Compound; System; Method; Remark; Binding energy (positive if bound) relative to interstitial H 4.3 Å into the β-Ga2O3 (Fermi level at mid-gap of β-Ga2O3) [eV]
V_O + H near the interface of amorphous Al₂O₃ on beta-Ga₂O₃(-201); a-Al₂O₃ side of interface 2, d = 0.7 Å; HSE06 hybrid DFT; "one site in one model; a lower structure may be missing; the passivant doesn't stay bonded at the defect; binding against interstitial H probably comes from the glass's unlike sites, not an attraction; its depth differs with its charge; not checked against measurements"; 1.12